Calculated properties

orthorhombic AgC4N3 (space group Ima2); r2SCAN+D3(BJ); volume: 15.0 Å3/atom
hexagonal Nb4AlGeC2 (space group P-6m2); HISS; C33: 321.5 GPa; C44: 179.1 GPa; VRH Poisson's ratio: 0.256